An O atom (of a hydroxyl; neighbours Zn at 2.11 Å (which has 4 O), In at 2.22 Å (4 O), In at 2.26 Å (7 O); H at 0.967 Å; 0.97 Å from the defect) at interstitial H (charge -1; as a hydroxyl; nearest metals Ga at 2.4 Å, In at 2.5 Å, In at 2.6 Å, Zn at 2.7 Å and In at 3.0 Å) in a-In–Ga–Zn–O with cation ratio In:Ga:Zn = 2:1:1 was studied in HSE06 ΔSCF on r²SCAN geometries (remark: a learned potential made the glass; it may ionize in a larger cell; metals trap two of the electrons, and in HSE06 such forms are almost never as stable as charge +1; without the cell's charged background, about 0.2 eV higher per unit of positive charge), where its core-level O 1s binding-energy shift (relative to its element's mean in the defect-free film) equals 0.62 eV.
Within PBEsol ΔSCF on r²SCAN+rVV10 geometries, an O atom (bonded to Ru) of intact adsorbed RuO4 on TiN(111), with a full layer of O in the places of the next N, and H on one O in three (coverage 1.08 per nm²) (remark: not checked against measurements; an idealized termination; partly dissociated, with a bond stretched by over 18%; a bond of the surface opens; a charge-transfer final state, so the main line may lie higher) is found to have a core-level O 1s binding-energy shift (relative to O bonded to Ru in gaseous RuO4, after adding the adsorbate-free surface's work function) of -5.48 eV.
An O atom (neighbours Zn at 1.93 Å (which has 4 O), Zn at 1.97 Å (4 O), Zn at 1.98 Å (3 O), Zn at 2.01 Å (3 O); 1.94 Å from the defect) at an O vacancy holding one H (charge -1; as H on metal; the missing O was bonded to 1 Ga and 3 Zn; nearest metals Zn at 1.4 Å, Zn at 1.4 Å, Zn at 1.6 Å, Zn at 3.4 Å and Zn at 3.4 Å) in a-In–Ga–Zn–O with cation ratio In:Ga:Zn = 1:3:6 was studied in HSE06 ΔSCF on r²SCAN geometries (remark: not checked against measurements; a learned potential made the glass; metals trap two of the electrons, and in HSE06 such forms are almost never as stable as charge +1; without the cell's charged background, about 0.2 eV higher per unit of positive charge), where its core-level O 1s binding-energy shift (relative to its element's mean in the defect-free film) equals -1.17 eV.
A C–Ge defect pair (C_O–Ge_Zr) in monoclinic ZrO2 (charge +2, on the O site with 3 Zr at 2.05 to 2.16 Å, atom: O with 1 C at 1.28 Å and 2 Zr at 2.21 to 2.46 Å, 1.3 Å from the defect) was studied in HSE06 ΔSCF on r²SCAN geometries (remark: such values missed their lab check), where its core-level O 1s binding-energy shift (relative to the same site in the perfect crystal) equals 3.13 eV and its core-level O 1s binding-energy shift (relative to the mean over O's sites in the perfect crystal) equals 2.88 eV.
An O atom (bonded to 2 Ga at 1.91 to 1.93 Å and 1 Zn at 1.98 Å; 4.2 Å into the amorphous InGa3Zn2O8 from the interface) in a stack of bilayer of a-Al2O3 on top of a-InGa3Zn2O8 was studied in HSE06 ΔSCF (remark: atoms' shifts narrowly missed their lab check; one small model of the interface), where its core-level O 1s binding-energy shift (relative to the mean line inside the amorphous InGa3Zn2O8) equals 0.79 eV.
Within HSE06 ΔSCF on r²SCAN geometries, an O atom (neighbours Ga at 1.94 Å (which has 4 O), Ga at 1.95 Å (4 O), Ga at 2.06 Å (5 O), Zn at 2.31 Å (5 O)) in a-In–Ga–Zn–O with cation ratio In:Ga:Zn = 1:4:1 (defect-free, melt-quenched sample 1) (remark: not checked against measurements; a learned potential made the glass) is found to have a core-level O 1s binding-energy shift (relative to its element's mean in the defect-free film) of 1.12 eV.
Within HSE06 ΔSCF on r²SCAN+rVV10 geometries, an O atom (bonded to C, and to Hf of the surface; accepting an H bond from O) of intact adsorbed hexafluoroacetylacetone (enol) on fluorinated (-111) face of monoclinic-phase HfO2 carrying 18.3 fluorine atoms per square nanometer (adsorbate coverage of 0.76 per nm²) (remark: not checked against measurements; the surface is metastable, as it has a lower form; a bond of the surface opens) is found to have a core-level O 1s binding-energy shift (relative to O bonded to C in gaseous Hhfac) of 0.20 eV.
Within LAK ΔSCF on r²SCAN geometries, the O atom (of those within 4 Å) whose 1s level changes most at an O vacancy holding one H (charge +1) in amorphous indium zinc oxide with an atomic In:Zn ratio of 5:1 (remark: not checked against measurements; a learned potential made the glass; without the cell's charged background, about 0.2 eV higher per unit of positive charge) is found to have a core-level O 1s binding-energy shift (relative to its element's mean in the defect-free film, mean over 6 sites) of 0.26 eV, a core-level O 1s binding-energy shift (relative to its element's mean in the defect-free film, lowest of 6 sites) of -0.21 eV and a core-level O 1s binding-energy shift (relative to its element's mean in the defect-free film, highest of 6 sites) of 0.71 eV.
A P dopant on an O site (P_O) in monoclinic Ga2O3 (charge +1, on the O site with 3 Ga at 1.84 to 1.94 Å, atom: O with 1 P at 1.74 Å and 2 Ga at 2.00 Å, 1.7 Å from the defect) was studied in r²SCAN ΔSCF (remark: such values missed their lab check), where its core-level O 1s binding-energy shift (relative to the same site in the perfect crystal) equals 2.24 eV, its core-level O 1s binding-energy shift (relative to the mean over O's sites in the perfect crystal) equals 2.36 eV, its initial-state part of the O 1s shift (relative to the same site in the perfect crystal) equals 2.59 eV and its final-state (screening) part of the O 1s shift (relative to the same site in the perfect crystal) equals -0.35 eV.
An O atom (bonded to 1 Al at 1.85 Å and 2 Zr at 2.04 to 2.15 Å; 2.9 Å from the defect's centre; 1.7 Å into the amorphous ZrO2 from the interface) at an O vacancy (charge 0; 3.1 Å into the amorphous ZrO2 from the interface) in a stack of bilayer of a-ZrO2 on top of a-Al2O3 was studied in PBEsol ΔSCF on HSE06 geometries (remark: atoms' shifts narrowly missed their lab check; one small model of the interface; includes a wider rearrangement of the stack), where its core-level O 1s binding-energy shift (relative to the same atom without the defect) equals 0.29 eV, its initial-state part of the O 1s shift (relative to the same atom without the defect) equals 0.36 eV and its final-state (screening) part of the O 1s shift (relative to the same atom without the defect) equals -0.07 eV.
Within r²SCAN ΔSCF, an Ir dopant on a Zn site (Ir_Zn) in wurtzite ZnO (charge +3, atom: O with 1 Ir at 1.88 Å and 3 Zn at 2.11 to 2.18 Å, 1.9 Å from the defect) (remark: such values missed their lab check; less sure, as charge may have moved towards the hole) is found to have a core-level O 1s binding-energy shift (relative to the perfect crystal) of 2.42 eV and a final-state (screening) part of the O 1s shift (relative to the perfect crystal) of -0.70 eV.
An Al–vacancy defect pair (Al_Ge–V_O) in tetragonal GeO2 (charge -1, atom: O with 1 Al at 1.86 Å and 2 Ge at 1.87 to 1.89 Å, 1.9 Å from the defect) was studied in PBEsol ΔSCF on r²SCAN geometries (remark: such values missed their lab check), where its core-level O 1s binding-energy shift (relative to the perfect crystal) equals -0.50 eV.
Within r²SCAN ΔSCF, an O atom (of a hydroxyl; neighbours Ga at 1.89 Å (which has 4 O), In at 2.16 Å (6 O); H at 1.010 Å; 1.01 Å from the defect) at interstitial H (charge -1; as a hydroxyl; nearest metals Ga at 2.3 Å, Zn at 2.6 Å, In at 2.8 Å, In at 2.8 Å and Zn at 2.9 Å) in InGaZnO4 (amorphous, low density, 5.53 g/cm³) (remark: a learned potential made the glass; it may ionize in a larger cell; metals trap two of the electrons, and in HSE06 such forms are almost never as stable as charge +1; includes a lasting rearrangement of the glass; without the cell's charged background, about 0.2 eV higher per unit of positive charge) is found to have a core-level O 1s binding-energy shift (relative to its element's mean in the defect-free film) of 1.25 eV.
Within PBEsol ΔSCF on r²SCAN geometries, a Cl–vacancy defect pair (Cl_O–V_O) in Cu2O in Pn-3m, #224 (charge +1, atom: O with 4 Cu at 1.83 to 1.85 Å, 3.6 Å from the defect) (remark: such values missed their lab check) is found to have a core-level O 1s binding-energy shift (relative to the perfect crystal) of 0.51 eV.
Within HSE06 ΔSCF, an O atom (bonded to 1 Al at 1.70 Å and 1 Ga at 1.79 Å with an angle of 121°; 0.4 Å into the GaAs from the interface) in a stack of Al2O3/Ga-terminated GaAs(001) (remark: atoms' shifts narrowly missed their lab check; one small model of the interface; includes this model's interface dipole) is found to have a core-level O 1s binding-energy shift (relative to the mean line inside the amorphous Al2O3) of -2.54 eV.
Within r²SCAN ΔSCF, an O atom (bonded to 1 Ti at 1.81 Å and 1 Hf at 1.97 Å with an angle of 122°; 2.5 Å from the defect's centre; 1.9 Å into the monoclinic HfO2(010) from the electrode's outer plane) at interstitial F (2.6 Å into the monoclinic HfO2(010) from the electrode's outer plane) in a stack of stack of HfO2 (monoclinic, (010) orientation) between TiN(001) electrodes with its oxygen content raised by 3.7 atoms/nm² (remark: atoms' shifts narrowly missed their lab check; one small model of the interface; includes a wider rearrangement of the stack; the shift's zero is unsure by a few tenths of an eV) is found to have a core-level O 1s binding-energy shift (relative to the mean line 3 to 5.5 Å from the metal in the monoclinic HfO2(010) without the defect) of -1.04 eV.
Within HSE06 ΔSCF on r²SCAN geometries, an O atom (neighbours Zn at 1.97 Å (which has 3 O), Zn at 1.97 Å (4 O), Zn at 1.98 Å (4 O), In at 2.13 Å (5 O); 3.66 Å from the defect) at an O vacancy holding one H (charge +1; as H on metal; the missing O was bonded to 1 In and 3 Zn; nearest metals Zn at 1.9 Å, Zn at 2.0 Å, In at 2.4 Å, Zn at 2.8 Å and Zn at 3.1 Å) in amorphous indium zinc oxide with an atomic In:Zn ratio of 1:5 (remark: not checked against measurements; a learned potential made the glass; without the cell's charged background, about 0.2 eV higher per unit of positive charge) is found to have a core-level O 1s binding-energy shift (relative to its element's mean in the defect-free film) of 0.68 eV.
Within LAK ΔSCF on r²SCAN geometries, an O atom (bonded to 2 W at 2.03 to 2.17 Å and 2 Zr at 2.13 to 2.20 Å; 2.4 Å from the defect's centre; 1.5 Å outside the electrode's outer plane that the polarization points towards) at interstitial H (0.4 Å outside the electrode's outer plane that the polarization points towards) in a stack of o-phase Hf0.5Zr0.5O2 with W(001) top and bottom electrodes and 6.0 added O per nm² (remark: atoms' shifts narrowly missed their lab check; one small model of the interface; the stack has a lower, rebuilt form) is found to have a core-level O 1s binding-energy shift (relative to the same atom without the defect) of -0.17 eV.
Within r²SCAN ΔSCF, an O atom (neighbours Zn at 1.96 Å (which has 4 O), Zn at 2.02 Å (5 O), In at 2.13 Å (6 O), In at 2.16 Å (6 O)) in a-In–Ga–Zn–O with cation ratio In:Ga:Zn = 5:1:3 (defect-free, melt-quenched sample 2) (remark: not checked against measurements; a learned potential made the glass) is found to have a core-level O 1s binding-energy shift (relative to its element's mean in the defect-free film) of -0.11 eV.
An O atom (neighbours Zn at 1.88 Å (which has 3 O), Zn at 1.94 Å (4 O), In at 2.03 Å (6 O); 3.02 Å from the defect) at an O vacancy (charge 0; the missing O was bonded to 1 In and 3 Zn; nearest metals Zn at 1.5 Å, Zn at 1.6 Å, In at 2.0 Å, Zn at 3.1 Å and Ga at 3.6 Å) in a-In–Ga–Zn–O with cation ratio In:Ga:Zn = 2:1:2 was studied in LAK ΔSCF on r²SCAN geometries (remark: not checked against measurements; a learned potential made the glass), where its core-level O 1s binding-energy shift (relative to its element's mean in the defect-free film) equals -0.52 eV.
An O atom (bonded to 3 Ti at 2.05 to 2.36 Å and 1 Hf at 2.08 Å; 2.1 Å from the defect's centre; 1.3 Å outside the electrode's outer plane that the polarization points towards) at interstitial H (2.5 Å into the orthorhombic Hf0.5Zr0.5O2 from the electrode's outer plane that the polarization points towards) in a stack of TiN(111)/o-Hf0.5Zr0.5O2/TiN(111) heterostructure with extra O at an areal density of 5.6 nm⁻² was studied in PBEsol ΔSCF on r²SCAN geometries (remark: atoms' shifts narrowly missed their lab check; one small model of the interface; the oxide has a head-to-head domain wall; the shift's zero is unsure by a few tenths of an eV), where its core-level O 1s binding-energy shift (relative to the mean line 3 to 5.5 Å from the metal in the orthorhombic Hf0.5Zr0.5O2 without the defect) equals -0.28 eV, its initial-state part of the O 1s shift (relative to the mean line 3 to 5.5 Å from the metal in the orthorhombic Hf0.5Zr0.5O2 without the defect) equals 0.23 eV and its final-state (screening) part of the O 1s shift (relative to the mean line 3 to 5.5 Å from the metal in the orthorhombic Hf0.5Zr0.5O2 without the defect) equals -0.51 eV.
An O atom (neighbours Ga at 1.89 Å (which has 4 O), In at 2.05 Å (4 O), In at 2.10 Å (5 O); 2.53 Å from the defect) at an O vacancy (charge +2; the missing O was bonded to 3 In and 1 Ga; nearest metals In at 2.2 Å, Ga at 2.3 Å, In at 2.5 Å, In at 2.6 Å and Ga at 3.8 Å) in amorphous indium gallium oxide with an atomic In:Ga ratio of 1:1 was studied in HSE06 ΔSCF on r²SCAN geometries (remark: not checked against measurements; a learned potential made the glass; without the cell's charged background, about 0.2 eV higher per unit of positive charge), where its core-level O 1s binding-energy shift (relative to its element's mean in the defect-free film) equals 0.98 eV.
An O atom (in CH3O3S; bonded to S; accepting an H bond from O; one of 2 alike) of reacted MeSO3H (split into CH3O3S (on Al) and H (on O)) on amorphous Al2O3 surface with OH at an areal density of 7.2 nm⁻² (adsorbate coverage of 0.90 per nm²) was studied in HSE06 ΔSCF on r²SCAN+rVV10 geometries (remark: not checked against measurements; one small patch, and a learned potential made the glass; the surface is metastable, as it has a lower form; other products may be lower), where its core-level O 1s binding-energy shift (relative to O bonded to S in gaseous MeSO3H) equals -1.01 eV.
An O atom (bonded to C, and to 3 Co of the surface; accepting an H bond from O) of intact adsorbed acetylacetone (enol) on adsorbate-free Co (0001) facet (adsorbate coverage of 1.19 per nm²) was studied in r²SCAN ΔSCF on r²SCAN+rVV10 geometries (remark: not checked against measurements), where its core-level O 1s binding-energy shift (relative to O bonded to C in gaseous Hacac, after adding the adsorbate-free surface's work function) equals -0.84 eV, its initial-state part of the O 1s shift (relative to O bonded to C in gaseous Hacac, after adding the adsorbate-free surface's work function) equals 2.52 eV and its final-state (screening) part of the O 1s shift (relative to O bonded to C in gaseous Hacac, after adding the adsorbate-free surface's work function) equals -3.36 eV.